{"formula": "HfO2 (amorphous)", "case": "one Kr atom", "xc": "PBE0-D3(BJ) on r2SCAN+rVV10 geometries", "remark": "not checked against measurements; a learned potential made the glass; in some cells the gas only turns or shifts at the saddle, or the barrier is only a lower bound for its path, or a lower path may be missing, or one of the path's saddles is unconfirmed, so the barrier may be too low", "barrier to permeation (highest point of the easiest path through the glass, relative to the free gas, median over 5 cells) [eV]": 6.32, "barrier to diffusion (highest point of the easiest path through the glass, relative to the lowest site, median over 5 cells) [eV]": 4.20}
{"formula": "Si44N62H26 supercell representing amorphous SiN:H with 20 at% H", "case": "one Ne atom, at the diffusion-path bottleneck for a single cell, surrounding ring of 9 Si and 9 N, nearest atom of the undisturbed glass 1.67 Å from the centre, closest gas–glass pair Ne–H at 2.04 Å", "xc": "r2SCAN on r2SCAN+rVV10 geometries", "remark": "not checked against measurements; the glass is a bond-switching model", "barrier to permeation (highest point of the easiest path through the glass, relative to the free gas) [eV]": 0.58, "barrier to diffusion (highest point of the easiest path through the glass, relative to the lowest site) [eV]": 0.64}
{"formula": "amorphous HfSiO4", "case": "one Ne atom, at one cell's bottleneck, in a ring of 3 Hf, 4 Si and 7 O atoms, centred 1.46 Å from the nearest atom of the undisturbed glass, closest contact Ne to O 2.32 Å", "xc": "PBE0-D3(BJ) on r2SCAN+rVV10 geometries", "remark": "not checked against measurements; a learned potential made the glass; the top is approximate, as no saddle converged", "barrier to permeation (highest point of the easiest path through the glass, relative to the free gas) [eV]": 1.38, "barrier to diffusion (highest point of the easiest path through the glass, relative to the lowest site) [eV]": 1.49}
{"formula": "borophosphosilicate glass (BPSG) with 3 B and 2 P atoms per 14 Si atoms (Si28B6P4O75 cell)", "case": "one NO molecule, bottleneck in one cell, ring of 5 Si + 1 B + 1 P + 7 O, center 1.95 Å from the closest atom of the pristine glass, closest contact d(N–O) = 2.36 Å", "xc": "r2SCAN+rVV10", "remark": "not checked against measurements; the glass is a bond-switching model; the search can miss sites where the gas takes an electron or reacts", "barrier to permeation (highest point of the easiest path through the glass, relative to the free gas) [eV]": 0.48, "barrier to diffusion (highest point of the easiest path through the glass, relative to the lowest site) [eV]": 0.82, "zero-point correction to the barrier to permeation [eV]": 0.05}
{"formula": "Si2N2O (amorphous)", "case": "one Ar atom", "xc": "r2SCAN+rVV10", "remark": "not checked against measurements; a learned potential made the glass", "barrier to permeation (highest point of the easiest path through the glass, relative to the free gas, median over 5 cells) [eV]": 4.83, "barrier to permeation with zero-point energy (highest point of the easiest path through the glass, relative to the free gas, median over 5 cells) [eV]": 4.87}
{"formula": "amorphous SiO2", "case": "one Cl2 molecule", "xc": "r2SCAN on r2SCAN+rVV10 geometries", "remark": "not checked against measurements; a learned potential made the glass", "barrier to permeation (highest point of the easiest path through the glass, relative to the free gas, median over 5 cells) [eV]": 1.70, "barrier to diffusion (highest point of the easiest path through the glass, relative to the lowest site, median over 5 cells) [eV]": 1.88}
{"formula": "CH2-bridged OSG (SiCOH) with CH2 at 25% of the bridging sites (modeled as Si32C16O48H32)", "case": "one N2 molecule, at the bottleneck of one simulation cell, in a ring of 8 Si, 2 C and 6 O atoms, centered 1.65 Å from the nearest atom of the unperturbed glass, shortest contact N–H 2.45 Å", "xc": "r2SCAN+rVV10", "remark": "not checked against measurements; the glass is a bond-switching model", "barrier to permeation (highest point of the easiest path through the glass, relative to the free gas) [eV]": 0.53, "barrier to diffusion (highest point of the easiest path through the glass, relative to the lowest site) [eV]": 0.79, "zero-point correction to the barrier to permeation [eV]": 0.04}
{"formula": "amorphous SiOCN with 11% H (modelled as Si40O40N18C10H14)", "case": "one N2 molecule, at one cell's bottleneck, in a ring of 10 Si, 2 C, 2 N and 6 O atoms, centred 2.19 Å from the nearest atom of the undisturbed glass, closest contact N to H 2.31 Å", "xc": "r2SCAN on r2SCAN+rVV10 geometries", "remark": "not checked against measurements; the glass is a bond-switching model; for the intact gas, which may also react with the glass", "barrier to permeation (highest point of the easiest path through the glass, relative to the free gas) [eV]": 1.08, "barrier to diffusion (highest point of the easiest path through the glass, relative to the lowest site) [eV]": 1.16}
{"formula": "porous carbon-doped oxide (SiCOH) with a methyl-to-silicon ratio of 2:3 (Si27C18O45H54 supercell)", "case": "one He atom, bottleneck of one cell, d(center–nearest atom) = 2.95 Å in the unperturbed host, guest–host d_min = 2.96 Å for He···H", "xc": "rev-vdW-DF2 on r2SCAN+rVV10 geometries", "remark": "not checked against measurements; the glass is a bond-switching model", "barrier to permeation (highest point of the easiest path through the glass, relative to the free gas) [eV]": -0.03, "barrier to diffusion (highest point of the easiest path through the glass, relative to the lowest site) [eV]": 0.01}
{"formula": "hydrogenated a-Si containing 10 atomic percent hydrogen (represented by H12Si108)", "case": "one N2 molecule, one simulation cell's bottleneck, ring of 16 Si atoms, centered 1.34 Å from the closest atom of the pristine glass, closest contact N···H = 2.07 Å", "xc": "r2SCAN on r2SCAN+rVV10 geometries", "remark": "not checked against measurements; a learned potential made the glass; for the intact gas, which may also react with the glass", "barrier to permeation (highest point of the easiest path through the glass, relative to the free gas) [eV]": 2.00, "barrier to diffusion (highest point of the easiest path through the glass, relative to the lowest site) [eV]": 1.58}
{"formula": "fluorine-doped silicate glass (SiOF) with 7 at% F (Si36F8O68 supercell)", "case": "one NH3 molecule, one amorphous cell, at its Si8O8 ring bottleneck, nearest atom 2.28 Å from the center in the gas-free matrix, minimum penetrant–matrix distance H–O 2.07 Å", "xc": "r2SCAN on r2SCAN+rVV10 geometries", "remark": "not checked against measurements; the glass is a bond-switching model", "barrier to permeation (highest point of the easiest path through the glass, relative to the free gas) [eV]": 0.33, "barrier to diffusion (highest point of the easiest path through the glass, relative to the lowest site) [eV]": 0.74}
{"formula": "hydrogenated a-SiC containing 42 atom % H (Si40C44H60 supercell)", "case": "one triplet O2 molecule", "xc": "PBE0-D3(BJ) on r2SCAN+rVV10 geometries", "remark": "not checked against measurements; the glass is a bond-switching model; the search can miss sites where the gas takes an electron or reacts; in some cells the gas is partly an ion, which semilocal DFT favours, or another electronic state may be lower", "barrier to permeation (highest point of the easiest path through the glass, relative to the free gas, median over 5 cells) [eV]": 1.67, "barrier to diffusion (highest point of the easiest path through the glass, relative to the lowest site, median over 5 cells) [eV]": 1.51}
{"formula": "phosphosilicate glass with one P to eight Si (modelled as Si32P4O74)", "case": "one H2O molecule, at one cell's bottleneck, in a ring of 6 Si, 1 P and 7 O atoms, centred 2.32 Å from the nearest atom of the undisturbed glass, closest contact H to O 2.05 Å", "xc": "rev-vdW-DF2 on r2SCAN+rVV10 geometries", "remark": "not checked against measurements; the glass is a bond-switching model; one of the path's saddles is unconfirmed, so the barrier may be too low", "barrier to permeation (highest point of the easiest path through the glass, relative to the free gas) [eV]": 0.12, "barrier to diffusion (highest point of the easiest path through the glass, relative to the lowest site) [eV]": 0.55}
{"formula": "ZrO2 (amorphous)", "case": "one Ne atom", "xc": "r2SCAN on r2SCAN+rVV10 geometries", "remark": "not checked against measurements; a learned potential made the glass", "barrier to permeation (highest point of the easiest path through the glass, relative to the free gas, median over 5 cells) [eV]": 3.13, "barrier to diffusion (highest point of the easiest path through the glass, relative to the lowest site, median over 5 cells) [eV]": 2.48}
{"formula": "hydrogenated amorphous SiCN with 21 atomic percent hydrogen (simulated as Si46N32C26H28)", "case": "one Ar atom", "xc": "rev-vdW-DF2 on r2SCAN+rVV10 geometries", "remark": "not checked against measurements; the glass is a bond-switching model", "barrier to permeation (highest point of the easiest path through the glass, relative to the free gas, median over 5 cells) [eV]": 2.79, "barrier to diffusion (highest point of the easiest path through the glass, relative to the lowest site, median over 5 cells) [eV]": 2.60}
{"formula": "silicon oxycarbide (amorphous, 9 at% C, 0 at% H, model formula Si42C10O64)", "case": "one triplet O2 molecule", "xc": "PBE0-D3(BJ) on r2SCAN+rVV10 geometries", "remark": "not checked against measurements; the glass is a bond-switching model; the search can miss sites where the gas takes an electron or reacts; in some cells the barrier is only a lower bound for its path", "barrier to permeation (highest point of the easiest path through the glass, relative to the free gas, median over 5 cells) [eV]": 0.43, "barrier to diffusion (highest point of the easiest path through the glass, relative to the lowest site, median over 5 cells) [eV]": 0.67}
{"formula": "Al2SiO5 (amorphous)", "case": "one Ar atom, closest guest–host pair Ar···O at 2.46 Å, in one cell's bottleneck, bounded by a ring of 5 Al, 2 Si and 7 O and centred 1.48 Å from the nearest atom of the glass without the guest", "xc": "r2SCAN+rVV10", "remark": "not checked against measurements; a learned potential made the glass; bonds of the glass change", "barrier to permeation (highest point of the easiest path through the glass, relative to the free gas) [eV]": 2.53, "zero-point correction to the barrier to permeation [eV]": 0.03}
{"formula": "amorphous sp²-BN", "case": "one HF molecule, bottleneck of one cell, d(center–nearest atom) = 1.84 Å in the unperturbed host, guest–host d_min = 1.88 Å for H···N", "xc": "PBE0-D3(BJ) on r2SCAN+rVV10 geometries", "remark": "not checked against measurements; the glass is a bond-switching model; for the intact gas, which may also react with the glass; the gas reacts beyond the saddle", "barrier to permeation (highest point of the easiest path through the glass, relative to the free gas) [eV]": 2.41, "barrier to diffusion (highest point of the easiest path through the glass, relative to the lowest site) [eV]": 2.88}
{"formula": "amorphous hydrogenated carbon (a-C:H) containing 36 at.% hydrogen (C96H54 model)", "case": "one N2 molecule, one simulation cell's bottleneck, ring of 26 C atoms, centered 1.4 Å from the closest atom of the pristine glass, closest contact N···H = 1.69 Å", "xc": "PBE0-D3(BJ) on r2SCAN+rVV10 geometries", "remark": "not checked against measurements; the glass is a bond-switching model; for the intact gas, which may also react with the glass", "barrier to permeation (highest point of the easiest path through the glass, relative to the free gas) [eV]": 2.27, "barrier to diffusion (highest point of the easiest path through the glass, relative to the lowest site) [eV]": 2.55}
{"formula": "Si28B24N54C8H10 model of amorphous SiBCN with 8 at.% hydrogen", "case": "one Ne atom, at the diffusion bottleneck of one supercell, ring containing 3 Si, 4 B, 1 C and 6 N, centred 1.41 Å from the nearest atom of the undistorted network, closest approach Ne···H 1.88 Å", "xc": "r2SCAN+rVV10", "remark": "not checked against measurements; the glass is a bond-switching model", "barrier to permeation (highest point of the easiest path through the glass, relative to the free gas) [eV]": 0.77, "barrier to diffusion (highest point of the easiest path through the glass, relative to the lowest site) [eV]": 0.93, "zero-point correction to the barrier to permeation [eV]": 0.03}
{"formula": "Ga2O3 (amorphous)", "case": "one He atom, one amorphous cell, at its Ga4O4 ring bottleneck, nearest atom 1.83 Å from the center in the gas-free matrix, minimum penetrant–matrix distance He–O 2.00 Å", "xc": "PBE0-D3(BJ) on r2SCAN+rVV10 geometries", "remark": "not checked against measurements; a learned potential made the glass", "barrier to permeation (highest point of the easiest path through the glass, relative to the free gas) [eV]": 1.37, "barrier to diffusion (highest point of the easiest path through the glass, relative to the lowest site) [eV]": 1.10}
{"formula": "OH-containing amorphous SiO2 (OH/Si molar ratio 1/6, cell composition Si36O75H6)", "case": "one Kr atom, at the diffusion-path bottleneck for a single cell, surrounding ring of 10 Si and 10 O, nearest atom of the undisturbed glass 0.55 Å from the centre, closest gas–glass pair Kr–H at 2.52 Å", "xc": "r2SCAN on r2SCAN+rVV10 geometries", "remark": "not checked against measurements; the glass is a bond-switching model", "barrier to permeation (highest point of the easiest path through the glass, relative to the free gas) [eV]": 2.53, "barrier to diffusion (highest point of the easiest path through the glass, relative to the lowest site) [eV]": 2.58}
{"formula": "Si4O5N2 (amorphous)", "case": "one Kr atom, closest guest–host pair Kr···O at 2.69 Å, in one cell's bottleneck, bounded by a ring of 6 Si, 3 N and 3 O and centred 1.98 Å from the nearest atom of the glass without the guest", "xc": "PBE0-D3(BJ) on r2SCAN+rVV10 geometries", "remark": "not checked against measurements; a learned potential made the glass", "barrier to permeation (highest point of the easiest path through the glass, relative to the free gas) [eV]": 2.47, "barrier to diffusion (highest point of the easiest path through the glass, relative to the lowest site) [eV]": 2.74}
{"formula": "hydrogenated amorphous SiCN with 39 atomic percent hydrogen (simulated as Si36N22C28H54)", "case": "one triplet O2 molecule, bottleneck of one cell, d(center–nearest atom) = 1.9 Å in the unperturbed host, guest–host d_min = 2.30 Å for O···H", "xc": "r2SCAN on r2SCAN+rVV10 geometries", "remark": "not checked against measurements; the glass is a bond-switching model; the search can miss sites where the gas takes an electron or reacts", "barrier to permeation (highest point of the easiest path through the glass, relative to the free gas) [eV]": 0.21, "barrier to diffusion (highest point of the easiest path through the glass, relative to the lowest site) [eV]": 0.30}
{"formula": "amorphous Si3N4", "case": "one Ar atom", "xc": "PBE0-D3(BJ) on r2SCAN+rVV10 geometries", "remark": "not checked against measurements; a learned potential made the glass; in some cells a lower path may be missing, or the gas only turns or shifts at the saddle, or counted from a lower form of the glass", "barrier to permeation (highest point of the easiest path through the glass, relative to the free gas, median over 5 cells) [eV]": 7.00, "barrier to diffusion (highest point of the easiest path through the glass, relative to the lowest site, median over 5 cells) [eV]": 5.95}
{"formula": "amorphous Ta2O5", "case": "one H2O molecule, at one cell's bottleneck, in a ring of 7 Ta and 7 O atoms, centred 1.98 Å from the nearest atom of the undisturbed glass, closest contact H to O 1.80 Å", "xc": "r2SCAN+rVV10", "remark": "not checked against measurements; a learned potential made the glass; bonds of the glass change; for the intact gas, which may also react with the glass; one of the path's saddles is unconfirmed, so the barrier may be too low; a lower path may be missing", "barrier to permeation (highest point of the easiest path through the glass, relative to the free gas) [eV]": 0.95, "barrier to diffusion (highest point of the easiest path through the glass, relative to the lowest site) [eV]": 2.06, "zero-point correction to the barrier to permeation [eV]": 0.10}
{"formula": "organosilicate glass (SiCOH) with one methyl group to each Si (modelled as Si22C22O33H66)", "case": "one NH3 molecule, at one cell's bottleneck, centred 1.51 Å from the nearest atom of the undisturbed glass, closest contact H to H 2.10 Å", "xc": "PBE0-D3(BJ) on r2SCAN+rVV10 geometries", "remark": "not checked against measurements; the glass is a bond-switching model; one of the path's saddles is unconfirmed, so the barrier may be too low", "barrier to permeation (highest point of the easiest path through the glass, relative to the free gas) [eV]": -0.03, "barrier to diffusion (highest point of the easiest path through the glass, relative to the lowest site) [eV]": 0.33}
{"formula": "organosilicate glass (SiCOH) with one methyl group to three Si (modelled as Si30C10O55H30)", "case": "one Xe atom, at one cell's bottleneck, centred 1.43 Å from the nearest atom of the undisturbed glass, closest contact Xe to H 2.93 Å", "xc": "r2SCAN on r2SCAN+rVV10 geometries", "remark": "not checked against measurements; the glass is a bond-switching model; the top is approximate, as no saddle converged", "barrier to permeation (highest point of the easiest path through the glass, relative to the free gas) [eV]": 0.45, "barrier to diffusion (highest point of the easiest path through the glass, relative to the lowest site) [eV]": 0.42}
{"formula": "TiO2 (amorphous)", "case": "one Ar atom, one amorphous cell, at its Ti5O5 ring bottleneck, nearest atom 1.62 Å from the center in the gas-free matrix, minimum penetrant–matrix distance Ar–O 2.44 Å", "xc": "r2SCAN+rVV10", "remark": "not checked against measurements; a learned potential made the glass; bonds of the glass change", "barrier to permeation (highest point of the easiest path through the glass, relative to the free gas) [eV]": 3.62, "barrier to diffusion (highest point of the easiest path through the glass, relative to the lowest site) [eV]": 3.24, "zero-point correction to the barrier to permeation [eV]": 0.04}